Relaxed structures from a DFT study of these cases:
- an In vacancy with added H near the interface of amorphous HfO2 on amorphous In2O3
- an In vacancy near the interface of amorphous HfO2 on amorphous In2O3

They can include metastable forms and reference structures, such as a clean host or a free molecule. Learned potentials proposed many of the starting structures, and made any amorphous part.

A periodic cell (HHf40In51O158, charge +2), relaxed in r2SCAN:
250
Lattice="11 0 0 0 11 0 0 0 26.2338" pbc="T T T"
O 10.894 9.498 0.016
O 9.54 7.134 0.24
Hf 7.729 8.163 0.199
Hf 5.644 5.444 0.331
O 5.865 9.464 0.258
O 0.014 4.61 0.467
O 3.958 6.427 0.541
In 9.85 0.245 0.607
O 1.096 0.823 0.58
In 1.857 5.715 0.55
O 7.747 0.9 0.747
O 2.752 3.686 1.004
O 2.837 9.655 1.123
In 5.755 0.333 1.394
In 0.804 2.915 1.416
In 4.364 8.271 1.416
O 3.813 1.27 1.6
O 8.71 9.343 1.649
O 6.575 7.191 1.672
O 9.949 1.994 1.874
In 10.762 8.313 1.88
In 7.958 2.836 2.039
O 5.623 4.585 2.117
O 1.552 7.233 2.099
In 2.17 0.136 2.445
O 6.132 2.001 2.659
In 4.224 3.052 2.706
O 1.067 4.747 2.948
O 0.252 10.159 3.078
O 8.254 4.639 3.177
O 5.679 10.12 3.214
O 1.425 1.939 3.295
In 7.529 9.101 3.3
O 4.329 7.423 3.4
In 6.455 5.939 3.474
In 10.19 5.312 3.608
O 10.026 7.424 3.708
In 2.409 6.395 3.797
In 10.355 1.379 3.883
O 8.313 1.887 4.065
O 3.555 4.466 4.211
In 6.414 0.875 4.538
O 7.162 7.549 4.537
O 2.768 10.488 4.467
O 4.412 1.94 4.653
In 1.607 3.578 4.685
O 10.459 3.378 4.763
In 4.321 8.967 4.854
O 7.963 10.328 4.93
In 0.887 9.538 5.015
O 2.328 7.991 5.314
In 8.316 3.585 5.364
O 6.432 4.962 5.42
O 1.338 5.553 5.626
In 8.995 7.499 5.622
O 10.833 0.445 5.673
O 9.286 5.468 5.716
In 4.848 3.629 5.832
In 3.286 0.81 6.074
O 5.204 10.6 6.138
O 6.765 2.353 6.183
O 1.956 2.539 6.455
O 10.452 8.84 6.453
In 9.115 10.542 6.594
O 4.703 7.792 6.666
In 2.697 6.661 7.024
In 10.809 4.921 7.055
In 6.103 6.216 7.155
O 7.644 7.788 7.2
O 4.25 5.083 7.306
In 0.437 1.565 7.505
O 4.29 2.19 7.523
O 9.784 3.046 7.485
O 2.008 10.827 7.53
In 6.127 1.258 7.807
In 5.912 9.205 7.788
O 7.569 10.691 8.053
O 1.632 4.982 8.201
O 10.283 0.026 8.342
O 10.184 6.495 8.341
In 3.062 3.563 8.527
In 0.464 9.201 8.515
O 7.322 5.06 8.632
O 1.827 7.664 8.66
O 4.939 10.755 8.978
In 8.326 7.077 9.107
O 6.118 7.65 9.205
In 8.769 3.402 9.333
In 2.865 0.276 9.429
O 1.633 2.092 9.37
O 6.771 2.23 9.566
In 0.771 6.069 9.759
O 9.681 8.813 9.762
In 8.862 10.768 9.917
O 10.457 4.394 10.015
In 6.089 4.317 10.204
O 4.098 3.943 10.287
O 1.452 10.033 10.335
O 9.479 1.681 10.63
In 5.882 0.547 10.757
In 0.484 2.914 11.007
O 7.212 9.932 11.024
O 3.866 0.719 11.229
O 8.007 7.063 11.235
O 3.742 7.346 11.209
O 7.887 4.062 11.298
In 5.859 7.844 11.258
O 1.696 4.803 11.488
O 0.567 7.251 11.552
In 2.226 8.616 11.573
O 5.801 5.737 11.771
In 9.681 8.136 11.794
In 3.695 5.365 11.959
In 8.385 2.388 12.404
H 1.182 0.878 12.459
O 6.684 1.136 12.556
O 1.415 1.79 12.7
O 9.347 10 12.689
In 3.639 1.95 12.791
O 10.346 3.552 12.761
In 7.721 5.578 12.836
In 0.218 5.49 12.891
O 4.378 3.74 13.189
O 5.691 8.776 13.164
In 7.24 10.211 13.383
O 9.558 6.673 13.466
O 2.858 9.127 13.466
O 10.468 9.449 13.542
O 9.239 1.66 14.121
O 7.183 3.624 14.107
O 3.924 6.132 14.166
O 3.749 0.93 14.53
O 1.11 4.494 14.473
Hf 10.999 2.641 14.612
O 6.702 6.119 14.571
Hf 4.342 8.154 14.678
In 2.086 10.543 14.723
Hf 5.375 4.42 14.837
O 0.972 7.165 14.889
O 8.18 8.915 14.992
O 6.894 0.405 15.201
O 0.544 0.694 15.235
Hf 10.025 8.098 15.194
O 1.052 8.523 15.502
Hf 7.917 2.312 15.588
Hf 2.412 5.563 15.614
O 9.598 3.71 15.659
O 3.494 3.911 15.915
O 5.76 8.383 15.992
O 3.581 9.822 16.049
Hf 4.874 0.69 16.209
O 5.827 2.681 16.186
O 9.19 6.562 16.312
O 3.243 7.281 16.339
Hf 7.039 6.988 16.418
O 9.118 0.957 16.639
O 0.798 2.638 16.647
Hf 8.029 10.243 16.609
O 5.625 5.436 16.69
O 10.006 9.444 16.837
Hf 9.321 4.783 17.332
Hf 0.084 0.885 17.38
O 1.725 5.159 17.441
O 7.954 3.289 17.492
Hf 2.284 8.62 17.454
O 6.156 10.759 17.504
O 3.601 1.236 17.609
Hf 2.504 3.192 17.686
O 7.763 8.462 17.763
O 1.446 10.44 17.804
Hf 6.181 4.077 18.008
O 7.572 5.706 18.224
O 0.642 7.593 18.164
O 4.351 3.506 18.554
O 10.562 4.531 18.819
Hf 9.897 8.676 18.802
O 8.436 10.458 18.807
O 1.471 1.716 18.948
O 10.059 1.627 19.065
O 3.171 9.091 19.192
Hf 6.523 9.717 19.163
Hf 2.899 0.221 19.398
Hf 1.174 5.893 19.405
O 5.808 7.888 19.398
O 3.125 6.313 19.603
O 2.086 3.942 19.664
O 9.055 7.241 19.879
O 4.925 10.773 19.929
O 6.105 4.515 20.078
Hf 0.2 2.99 20.158
Hf 7.136 6.444 20.209
O 10.473 9.931 20.237
Hf 8.919 0.658 20.434
Hf 4.066 3.721 20.536
Hf 4.023 7.696 20.546
O 7.184 1.837 20.601
O 0.504 7.454 20.692
O 3.639 1.75 20.777
O 7.167 10.277 21.066
O 0.258 4.951 21.22
O 1.912 10.792 21.196
O 8.41 5.175 21.276
O 9.549 2.545 21.364
O 5.475 6.675 21.516
Hf 5.609 0.822 21.555
Hf 0.831 9.142 21.744
Hf 7.442 3.526 21.839
Hf 9.884 6.565 21.853
O 1.065 2.507 22.008
O 3.175 4.758 22.002
O 7.799 7.63 21.983
O 5.35 2.892 22.147
O 2.777 8.112 22.054
O 9.322 0.159 22.369
O 10.01 8.56 22.647
O 4.243 10.955 22.734
Hf 2.452 1.095 22.839
Hf 8.05 9.59 22.887
Hf 1.302 4.473 23.05
O 6.457 4.806 23.207
Hf 10.219 1.825 23.296
O 0.638 6.486 23.251
Hf 6.5 6.823 23.381
O 6.777 0.355 23.515
O 8.191 2.802 23.522
Hf 4.436 4.424 23.624
O 6.176 8.856 23.642
O 0.796 0.623 23.817
O 2.985 2.843 23.829
O 1.166 9.065 23.824
O 9.193 6.306 23.886
O 10.745 3.686 24.048
O 4.567 6.46 23.959
Hf 2.638 7.335 24.006
O 2.502 5.253 24.535
Hf 5.037 10.323 24.53
Hf 10.492 7.893 24.68
O 8.604 9.043 24.802
O 3.136 0.437 24.872
O 3.552 8.922 24.911
O 9.351 1.147 25.023
Hf 7.43 1.804 25.109
In 9.424 4.82 25.381
O 6.901 6.577 25.422
O 5.006 3.874 25.502
O 5.496 1.128 25.597
O 1.318 7.423 25.628
Hf 1.814 10.072 25.582
In 3.56 2.241 25.882
O 7.835 3.655 26.218

A periodic cell (HHf40In51O158, charge +2), relaxed in r2SCAN:
250
Lattice="11 0 0 0 11 0 0 0 26.2338" pbc="T T T"
O 10.893 9.49 0.014
O 9.538 7.12 0.23
Hf 7.726 8.15 0.202
Hf 5.651 5.444 0.339
O 5.861 9.454 0.256
O 0.024 4.596 0.455
O 3.961 6.423 0.53
In 9.852 0.241 0.609
O 1.094 0.815 0.578
In 1.861 5.705 0.551
O 7.751 0.893 0.743
O 2.756 3.68 1
O 2.832 9.651 1.116
In 5.761 0.325 1.397
In 0.808 2.909 1.424
In 4.354 8.265 1.419
O 3.817 1.262 1.599
O 8.709 9.33 1.646
O 6.578 7.162 1.66
O 9.95 1.984 1.882
In 10.767 8.307 1.885
In 7.964 2.83 2.051
O 5.626 4.572 2.118
O 1.557 7.223 2.094
In 2.173 0.127 2.451
O 6.14 1.989 2.663
In 4.23 3.039 2.713
O 1.069 4.731 2.941
O 0.258 10.145 3.079
O 8.267 4.637 3.159
O 5.684 10.115 3.212
O 1.428 1.928 3.296
In 7.533 9.099 3.302
O 4.323 7.423 3.395
In 6.48 5.914 3.476
In 10.196 5.299 3.617
O 10.023 7.412 3.701
In 2.412 6.387 3.798
In 10.356 1.374 3.895
O 8.315 1.891 4.08
O 3.56 4.456 4.209
O 7.157 7.542 4.527
O 2.773 10.48 4.467
In 6.416 0.866 4.552
O 4.416 1.929 4.657
In 1.618 3.566 4.687
O 10.469 3.371 4.773
In 4.322 8.955 4.863
O 7.973 10.323 4.927
In 0.893 9.534 5.027
O 2.329 7.983 5.318
In 8.33 3.563 5.412
O 6.449 4.942 5.424
O 1.338 5.546 5.61
In 8.99 7.492 5.613
O 10.834 0.43 5.678
O 9.291 5.462 5.711
In 4.857 3.616 5.839
In 3.289 0.797 6.084
O 5.2 10.583 6.143
O 6.765 2.331 6.203
O 1.952 2.522 6.456
O 10.453 8.818 6.458
In 9.116 10.524 6.601
O 4.703 7.783 6.672
In 10.817 4.902 7.04
In 2.698 6.646 7.028
In 6.102 6.205 7.162
O 7.648 7.777 7.193
O 4.251 5.074 7.294
In 0.441 1.551 7.526
O 4.292 2.179 7.526
O 9.768 3.038 7.474
O 2.012 10.814 7.532
In 6.127 1.253 7.843
In 5.901 9.201 7.803
O 7.561 10.675 8.05
O 1.635 4.957 8.176
O 10.275 0.014 8.342
O 10.166 6.399 8.394
In 3.055 3.54 8.532
In 0.472 9.187 8.513
O 7.331 5.043 8.628
O 1.803 7.619 8.663
O 4.941 10.751 9.015
In 8.323 7.064 9.101
O 6.123 7.632 9.197
In 2.87 0.276 9.449
O 1.637 2.071 9.382
In 8.813 3.405 9.355
O 6.776 2.217 9.595
O 9.67 8.8 9.744
In 0.78 5.988 9.775
In 8.836 10.75 9.911
O 10.544 4.27 10.071
In 6.103 4.307 10.207
O 4.105 3.995 10.256
O 1.46 10.001 10.294
O 9.49 1.642 10.634
In 5.849 0.587 10.819
O 7.172 9.93 11.022
In 0.515 2.771 11.127
O 3.845 0.838 11.235
O 8.018 7.065 11.232
O 3.768 7.354 11.187
O 7.902 4.055 11.291
In 5.876 7.856 11.252
O 1.718 4.792 11.524
O 0.566 7.227 11.537
In 2.223 8.589 11.526
O 5.82 5.744 11.771
In 9.698 8.131 11.776
In 3.711 5.378 11.938
In 8.439 2.367 12.389
O 6.767 1.126 12.578
O 9.348 9.982 12.686
In 3.407 2.045 12.81
O 10.258 3.57 12.805
In 7.739 5.58 12.821
O 1.338 1.906 12.924
In 0.203 5.467 12.877
O 4.405 3.74 13.159
O 5.684 8.789 13.166
O 2.841 9.113 13.423
In 7.249 10.203 13.372
O 9.567 6.691 13.469
O 10.463 9.455 13.553
O 7.182 3.664 14.074
O 9.24 1.617 14.176
O 3.916 6.152 14.155
O 3.743 0.938 14.496
O 1.062 4.541 14.508
Hf 0.059 2.592 14.56
O 6.703 6.13 14.556
In 2.035 10.597 14.555
Hf 4.322 8.189 14.658
Hf 5.34 4.449 14.801
O 0.972 7.197 14.903
O 8.169 8.897 14.986
O 6.909 0.411 15.215
Hf 10.038 8.105 15.182
O 0.489 0.612 15.327
Hf 7.873 2.389 15.49
O 1.057 8.561 15.497
Hf 2.396 5.588 15.594
O 9.593 3.693 15.662
O 3.487 3.938 15.894
O 5.762 8.419 15.971
O 3.525 9.843 15.992
O 5.801 2.701 16.136
Hf 4.847 0.695 16.169
O 9.184 6.579 16.311
O 3.265 7.288 16.334
Hf 7.02 6.99 16.388
O 0.872 2.628 16.594
Hf 7.966 10.177 16.594
O 5.607 5.456 16.675
O 9.057 1.038 16.791
O 9.975 9.489 16.833
Hf 9.316 4.789 17.297
Hf 0.212 0.881 17.388
O 1.734 5.179 17.433
Hf 2.321 8.642 17.419
O 7.928 3.277 17.465
O 6.123 10.749 17.498
O 3.597 1.237 17.596
H 8.876 1.425 17.677
Hf 2.522 3.226 17.667
O 7.735 8.468 17.748
O 1.471 10.436 17.893
Hf 6.169 4.093 17.983
O 0.652 7.622 18.14
O 7.565 5.706 18.205
O 4.359 3.497 18.548
O 10.565 4.527 18.784
Hf 9.918 8.689 18.795
O 8.411 10.48 18.796
O 1.474 1.737 18.936
O 10.037 1.634 19.02
O 3.232 9.099 19.16
Hf 6.509 9.732 19.172
Hf 2.929 0.227 19.406
Hf 1.173 5.909 19.38
O 5.817 7.897 19.404
O 3.119 6.326 19.593
O 2.091 3.958 19.652
O 9.047 7.261 19.858
O 4.939 10.797 19.951
Hf 0.2 3.007 20.142
O 6.106 4.516 20.062
Hf 7.136 6.445 20.195
O 10.458 9.953 20.238
Hf 8.93 0.639 20.456
Hf 4.07 3.724 20.531
Hf 4.024 7.7 20.539
O 7.198 1.837 20.605
O 0.49 7.477 20.665
O 3.631 1.762 20.787
O 7.186 10.281 21.069
O 0.256 4.96 21.192
O 1.914 10.791 21.182
O 9.569 2.523 21.348
O 8.419 5.174 21.257
O 5.474 6.672 21.502
Hf 5.63 0.831 21.584
Hf 0.835 9.148 21.747
Hf 7.443 3.534 21.833
Hf 9.882 6.574 21.842
O 1.073 2.52 21.992
O 3.18 4.761 21.992
O 7.801 7.624 21.98
O 2.77 8.123 22.041
O 5.358 2.897 22.144
O 9.324 0.156 22.387
O 10.009 8.563 22.642
O 4.242 10.959 22.734
Hf 2.46 1.105 22.83
Hf 8.051 9.584 22.893
Hf 1.304 4.481 23.033
O 6.458 4.812 23.194
O 0.65 6.495 23.219
Hf 10.226 1.832 23.298
Hf 6.489 6.828 23.373
O 6.773 0.36 23.507
O 8.193 2.796 23.508
Hf 4.435 4.428 23.623
O 6.172 8.861 23.631
O 0.801 0.629 23.803
O 2.994 2.844 23.822
O 1.163 9.068 23.823
O 9.212 6.304 23.876
O 4.558 6.467 23.94
O 10.746 3.698 24.03
Hf 2.632 7.337 23.999
O 2.502 5.251 24.521
Hf 5.034 10.323 24.534
Hf 10.491 7.892 24.679
O 8.601 9.038 24.803
O 3.138 0.443 24.872
O 3.546 8.925 24.904
O 9.36 1.161 25.026
Hf 7.437 1.816 25.115
In 9.43 4.829 25.387
O 6.899 6.573 25.406
O 5.015 3.877 25.495
O 5.504 1.126 25.597
O 1.311 7.405 25.616
Hf 1.812 10.08 25.583
In 3.57 2.243 25.883
O 7.842 3.653 26.215

A periodic cell (HHf40In51O158, charge -2), relaxed in r2SCAN:
250
Lattice="11 0 0 0 11 0 0 0 26.2338" pbc="T T T"
O 10.896 9.518 0.032
Hf 7.714 8.216 0.19
O 5.864 9.514 0.227
Hf 5.565 5.505 0.311
O 9.52 7.178 0.253
O 0.009 4.623 0.42
In 9.841 0.264 0.588
O 1.092 0.835 0.576
In 1.824 5.76 0.573
O 3.916 6.518 0.597
O 7.734 0.919 0.731
O 2.732 3.719 0.992
O 2.853 9.659 1.134
In 5.741 0.374 1.373
In 0.781 2.945 1.428
In 4.434 8.343 1.53
O 3.784 1.293 1.584
O 6.552 7.296 1.724
O 8.691 9.383 1.651
O 9.931 2.002 1.856
In 10.704 8.342 1.925
In 7.947 2.873 2.033
O 5.591 4.646 2.094
O 1.48 7.248 2.134
In 2.155 0.137 2.455
O 6.104 2.045 2.629
In 4.19 3.097 2.677
O 1.028 4.736 2.899
O 8.249 4.698 3.09
O 5.652 10.094 3.12
O 0.241 10.156 3.108
O 1.39 1.933 3.282
In 7.507 9.069 3.304
In 6.488 5.939 3.482
O 4.307 7.464 3.474
In 10.173 5.314 3.641
O 9.899 7.416 3.699
In 2.388 6.423 3.808
In 10.31 1.359 3.868
O 8.274 1.922 4.032
O 3.504 4.525 4.174
In 6.358 0.891 4.5
O 2.748 10.478 4.451
O 4.313 2.011 4.575
O 7.112 7.561 4.598
O 10.432 3.364 4.7
In 1.579 3.582 4.666
O 7.953 10.372 4.853
In 4.332 8.989 4.968
In 0.893 9.571 5.099
O 2.317 7.99 5.342
O 6.434 4.967 5.41
In 8.32 3.516 5.458
O 1.231 5.552 5.562
O 10.744 0.407 5.651
O 9.263 5.42 5.722
In 8.944 7.442 5.683
In 4.828 3.658 5.787
In 3.236 0.834 6.047
O 5.165 10.745 6.012
O 6.693 2.34 6.14
O 1.838 2.491 6.415
O 10.402 8.786 6.434
In 9.042 10.471 6.58
O 4.723 7.917 6.775
In 2.652 6.622 7
In 10.761 4.8 7.087
O 4.205 5.119 7.209
In 6.046 6.23 7.176
O 9.63 2.918 7.317
O 7.636 7.761 7.307
O 4.246 2.253 7.408
O 1.927 10.763 7.434
In 0.37 1.445 7.498
In 6.008 1.184 7.721
O 7.478 10.668 7.967
O 1.639 4.898 8.089
In 5.927 9.103 8.196
O 10.165 6.388 8.347
O 10.2 10.908 8.341
In 2.998 3.458 8.522
O 7.352 4.928 8.537
O 1.755 7.547 8.594
In 0.335 9.024 8.57
O 4.719 10.769 8.841
In 8.312 6.908 9.158
O 5.958 7.237 9.206
O 1.59 1.954 9.295
In 8.705 3.236 9.256
In 2.698 0.097 9.466
O 6.628 2.165 9.497
O 10.556 4.069 9.695
In 0.789 5.869 9.73
O 9.56 8.698 9.731
In 8.678 10.627 9.912
In 6.075 4.317 10.134
O 4.081 4.029 10.164
O 1.39 9.783 10.341
O 6.702 9.679 10.382
O 9.343 1.561 10.522
In 5.682 0.516 10.705
In 0.437 2.687 10.998
O 3.721 0.851 11.175
O 7.883 4.011 11.186
O 7.957 7.073 11.24
O 3.595 7.324 11.342
In 5.752 7.764 11.274
O 1.681 4.616 11.419
O 0.464 6.998 11.409
O 5.777 5.659 11.781
In 9.707 8.101 11.827
In 3.657 5.294 11.922
In 1.937 8.489 11.907
O 8.934 10.113 12.118
In 8.32 2.305 12.334
O 6.752 0.892 12.382
O 10.246 3.471 12.598
H 9.677 10.502 12.616
O 1.227 1.652 12.713
In 3.267 1.984 12.839
In 7.76 5.51 12.765
In 0.249 5.316 12.926
O 4.318 3.667 13.158
O 5.828 8.684 13.198
O 0.119 8.959 13.219
O 9.54 6.566 13.384
In 7.263 10.168 13.504
O 3.067 9.053 13.558
O 7.105 3.46 13.922
O 9.226 1.427 13.992
O 4.051 6.073 14.203
O 1.345 4.048 14.327
Hf 0.091 2.425 14.385
O 3.755 0.903 14.518
O 0.956 6.586 14.485
O 6.863 5.951 14.576
In 2.114 10.435 14.712
Hf 5.409 4.371 14.781
Hf 4.483 8.091 14.788
Hf 10.509 7.99 14.913
O 8.664 9.111 14.929
O 6.888 0.402 15.187
O 9.623 3.677 15.158
O 0.728 0.741 15.39
Hf 2.394 5.536 15.445
Hf 7.997 2.365 15.492
O 1.061 8.898 15.777
O 3.499 3.889 15.94
O 6.076 8.265 15.936
O 3.771 9.792 16.095
Hf 4.903 0.67 16.166
O 5.964 2.691 16.237
O 9.488 6.45 16.275
O 3.234 7.226 16.318
Hf 7.33 6.823 16.426
O 9.063 1.072 16.647
O 5.704 5.384 16.607
Hf 8.143 10.238 16.6
O 0.484 2.813 16.735
Hf 10.118 4.561 16.878
O 8.225 3.676 17.211
O 1.41 5.177 17.236
O 10.127 9.881 17.192
Hf 0.046 0.807 17.404
Hf 2.265 8.641 17.381
O 6.175 10.684 17.436
O 3.611 1.325 17.562
Hf 2.522 3.196 17.624
O 7.998 8.45 17.725
O 1.573 10.506 17.93
Hf 6.338 4.121 17.952
O 0.636 7.637 18.201
O 7.345 5.897 18.308
O 4.38 3.644 18.49
Hf 9.918 8.701 18.839
O 1.47 1.768 18.908
O 10.507 4.54 18.887
O 8.325 10.532 18.886
O 10.059 1.607 19.104
O 3.22 9.125 19.211
Hf 6.482 9.779 19.157
Hf 2.896 0.251 19.355
Hf 1.092 5.928 19.37
O 3.063 6.347 19.53
O 5.811 7.961 19.471
O 2.082 4.011 19.565
O 4.947 10.926 19.856
O 9.031 7.274 19.966
Hf 0.184 3.026 20.107
O 6.152 4.474 20.111
Hf 7.114 6.468 20.213
O 10.429 9.973 20.307
Hf 8.901 0.68 20.459
Hf 4.077 3.783 20.466
Hf 3.979 7.703 20.505
O 7.179 1.877 20.61
O 0.484 7.507 20.699
O 3.628 1.835 20.768
O 7.082 10.318 21.127
O 0.267 5.012 21.225
O 1.916 10.829 21.187
O 9.541 2.592 21.365
O 8.393 5.227 21.35
Hf 5.583 0.887 21.53
O 5.43 6.667 21.533
Hf 7.426 3.568 21.833
Hf 0.817 9.19 21.752
Hf 9.86 6.617 21.857
O 1.066 2.564 21.988
O 3.167 4.785 21.973
O 7.769 7.694 22.041
O 2.768 8.13 22.051
O 5.342 2.932 22.17
O 9.279 0.205 22.406
O 4.242 0.001 22.721
O 9.998 8.604 22.675
Hf 2.436 1.137 22.806
Hf 8.013 9.627 22.901
Hf 1.29 4.515 23.021
Hf 10.207 1.875 23.275
O 6.449 4.831 23.252
O 0.627 6.534 23.264
Hf 6.47 6.849 23.379
O 8.179 2.831 23.524
O 6.773 0.378 23.573
Hf 4.42 4.444 23.598
O 6.152 8.88 23.682
O 0.777 0.662 23.764
O 2.977 2.871 23.826
O 1.16 9.101 23.834
O 9.181 6.356 23.917
O 10.73 3.734 24.021
O 4.55 6.479 24
Hf 2.624 7.362 24
O 2.483 5.283 24.521
Hf 5.021 10.364 24.53
Hf 10.482 7.929 24.692
O 8.604 9.107 24.827
O 3.108 0.457 24.863
O 3.543 8.954 24.891
O 9.365 1.207 25.028
Hf 7.425 1.823 25.098
In 9.4 4.836 25.365
O 6.87 6.622 25.45
O 4.955 3.928 25.505
O 5.465 1.19 25.595
O 1.318 7.464 25.637
Hf 1.826 10.069 25.607
In 3.526 2.266 25.871
O 7.828 3.67 26.206

A periodic cell (HHf40In51O158, charge -2), relaxed in r2SCAN:
250
Lattice="11 0 0 0 11 0 0 0 26.2338" pbc="T T T"
O 10.901 9.521 0.037
Hf 7.713 8.221 0.213
O 5.865 9.525 0.222
Hf 5.5 5.545 0.293
O 9.521 7.196 0.281
O 10.993 4.622 0.416
In 9.842 0.26 0.599
O 1.096 0.85 0.564
O 3.866 6.559 0.623
O 7.738 0.908 0.731
In 1.788 5.773 0.65
O 2.724 3.73 0.988
O 2.85 9.682 1.136
In 5.741 0.389 1.366
In 0.775 2.944 1.411
O 3.784 1.308 1.577
In 4.43 8.376 1.563
O 6.518 7.336 1.739
O 8.682 9.392 1.675
O 9.927 2.006 1.849
In 10.689 8.363 1.942
In 7.949 2.887 2.023
O 5.574 4.683 2.074
O 1.473 7.3 2.17
In 2.153 0.158 2.454
O 6.098 2.072 2.613
In 4.186 3.124 2.662
O 1.026 4.776 2.875
O 8.246 4.723 3.063
O 5.641 10.117 3.113
O 0.22 10.198 3.099
O 1.387 1.957 3.272
In 7.494 9.095 3.333
In 6.492 5.956 3.474
O 4.29 7.502 3.508
In 10.165 5.338 3.636
O 9.916 7.441 3.732
In 2.379 6.459 3.837
In 10.301 1.375 3.863
O 8.263 1.944 4.02
O 3.496 4.55 4.164
In 6.339 0.922 4.492
O 2.718 10.505 4.459
O 4.301 2.038 4.561
In 1.573 3.609 4.648
O 7.131 7.564 4.605
O 10.429 3.385 4.671
O 7.918 10.406 4.88
In 4.303 9.023 4.999
In 0.856 9.593 5.088
O 6.424 4.986 5.404
O 2.291 8.027 5.368
In 8.313 3.527 5.451
O 1.23 5.569 5.564
O 10.71 0.424 5.651
O 9.256 5.42 5.711
In 8.951 7.444 5.722
In 4.817 3.684 5.776
In 3.215 0.871 6.043
O 5.137 10.784 6.004
O 6.684 2.356 6.138
O 1.815 2.523 6.408
O 10.381 8.829 6.438
In 9.003 10.491 6.614
O 4.697 7.948 6.804
In 2.643 6.664 7.019
In 10.754 4.809 7.09
O 4.187 5.145 7.199
In 6.035 6.251 7.178
O 9.62 2.925 7.295
O 7.612 7.781 7.319
O 4.231 2.288 7.395
O 1.898 10.799 7.447
In 0.344 1.465 7.477
In 5.987 1.194 7.714
O 7.454 10.68 8.024
O 1.631 4.951 8.106
O 10.169 6.464 8.253
In 5.891 9.098 8.262
O 10.178 10.947 8.359
In 3.002 3.512 8.511
O 7.36 4.931 8.522
O 1.762 7.624 8.615
In 0.324 9.085 8.568
O 4.671 10.823 8.825
In 8.647 3.239 9.215
In 8.328 6.918 9.154
O 5.934 7.174 9.211
O 1.565 2.01 9.286
In 2.671 0.139 9.462
O 6.606 2.189 9.488
O 10.465 4.192 9.624
In 0.748 5.966 9.7
O 9.566 8.692 9.691
In 8.674 10.618 9.978
In 6.082 4.373 10.139
O 4.09 4.044 10.162
O 6.538 9.629 10.349
O 1.368 9.86 10.409
O 9.366 1.627 10.487
In 5.654 0.529 10.694
In 0.363 2.802 10.879
O 3.686 0.869 11.196
O 7.882 4.021 11.204
O 7.971 7.072 11.226
O 3.582 7.318 11.345
In 5.755 7.773 11.291
O 1.651 4.625 11.364
O 0.43 7.024 11.417
O 5.769 5.673 11.807
In 3.643 5.291 11.907
In 9.688 8.212 11.851
In 1.94 8.484 11.918
O 8.84 10.09 12.009
H 1.022 0.596 12.32
In 8.325 2.287 12.311
O 6.702 0.943 12.373
O 1.196 1.513 12.594
O 10.301 3.44 12.591
In 7.768 5.544 12.757
In 3.332 1.977 12.879
In 0.248 5.315 12.902
O 4.332 3.676 13.144
O 5.86 8.691 13.234
O 0.196 8.931 13.264
O 9.55 6.586 13.384
In 7.366 10.188 13.44
O 3.086 9.037 13.576
O 7.114 3.475 13.943
O 9.213 1.477 14.002
O 1.44 3.924 14.207
O 4.06 6.06 14.198
Hf 0.056 2.448 14.449
O 3.719 0.883 14.544
O 0.918 6.47 14.533
O 6.866 5.975 14.576
Hf 5.432 4.384 14.775
Hf 4.53 8.077 14.775
In 2.125 10.358 14.799
Hf 10.505 7.962 14.903
O 8.682 9.067 14.965
O 6.914 0.382 15.17
O 9.639 3.715 15.164
O 0.732 0.722 15.356
Hf 2.418 5.506 15.447
Hf 7.99 2.357 15.492
O 1.069 8.817 15.821
O 3.517 3.864 15.938
O 6.072 8.248 15.992
O 3.799 9.761 16.113
Hf 4.927 0.649 16.168
O 5.972 2.666 16.244
O 9.49 6.442 16.312
O 3.247 7.184 16.32
Hf 7.338 6.819 16.441
O 9.089 1.065 16.632
O 5.724 5.362 16.608
Hf 8.16 10.23 16.595
O 0.482 2.797 16.699
Hf 10.116 4.569 16.909
O 8.236 3.658 17.221
O 1.43 5.138 17.238
O 10.146 9.877 17.209
Hf 0.065 0.783 17.397
Hf 2.287 8.578 17.417
O 6.197 10.679 17.434
O 3.642 1.304 17.567
Hf 2.548 3.179 17.629
O 8.004 8.445 17.748
O 1.611 10.478 17.902
Hf 6.351 4.104 17.96
O 0.645 7.606 18.237
O 7.35 5.883 18.321
O 4.391 3.632 18.494
Hf 9.921 8.68 18.843
O 1.488 1.748 18.884
O 10.525 4.513 18.902
O 8.335 10.529 18.882
O 10.085 1.576 19.103
O 3.228 9.1 19.24
Hf 6.501 9.755 19.152
Hf 2.915 0.222 19.351
Hf 1.108 5.904 19.404
O 3.074 6.343 19.534
O 5.822 7.942 19.5
O 2.101 3.986 19.576
O 4.964 10.904 19.852
O 9.051 7.245 19.975
Hf 0.206 2.994 20.113
O 6.164 4.453 20.119
Hf 7.126 6.449 20.231
O 10.437 9.941 20.314
Hf 8.915 0.659 20.459
Hf 4.093 3.753 20.477
Hf 3.995 7.678 20.539
O 7.193 1.856 20.613
O 0.508 7.477 20.737
O 3.638 1.807 20.769
O 7.099 10.292 21.121
O 0.284 4.987 21.235
O 1.923 10.805 21.184
O 9.56 2.564 21.362
O 8.407 5.203 21.363
Hf 5.602 0.856 21.534
O 5.443 6.64 21.566
Hf 7.438 3.544 21.838
Hf 0.828 9.169 21.77
Hf 9.871 6.597 21.874
O 1.081 2.536 21.989
O 3.186 4.769 21.97
O 7.783 7.673 22.045
O 2.781 8.097 22.085
O 5.354 2.906 22.172
O 9.29 0.18 22.406
O 10.006 8.584 22.69
O 4.25 10.972 22.715
Hf 2.456 1.116 22.802
Hf 8.021 9.607 22.904
Hf 1.306 4.494 23.032
Hf 10.224 1.842 23.275
O 6.467 4.804 23.264
O 0.608 6.498 23.295
Hf 6.512 6.822 23.408
O 8.201 2.807 23.521
O 6.777 0.357 23.557
Hf 4.433 4.433 23.602
O 6.158 8.855 23.682
O 0.797 0.625 23.762
O 2.983 2.859 23.821
O 9.15 6.342 23.93
O 1.164 9.068 23.853
O 10.746 3.7 24.024
Hf 2.634 7.34 24.04
O 4.588 6.455 24.067
O 2.505 5.268 24.508
Hf 5.031 10.345 24.533
Hf 10.48 7.912 24.715
O 8.598 9.091 24.834
O 3.123 0.453 24.857
O 3.543 8.948 24.906
O 9.375 1.171 25.021
Hf 7.438 1.802 25.096
In 9.398 4.798 25.342
O 4.95 3.926 25.515
O 6.881 6.611 25.484
O 5.473 1.186 25.58
Hf 1.826 10.08 25.601
O 1.308 7.432 25.656
In 3.528 2.267 25.868
O 7.854 3.625 26.188
